Calculated properties

In4GeO3 (I4/mmm) by DFT (r2SCAN) -> crystallographic density Dx 7.244 g/cm^3, average distance from each atom to its closest neighbor 2.382 Å, unit cell dimension a 5.222 Å, c 9.749 Å, mean distance d_avg of the 6 nearest atoms from the O site 2.534 Å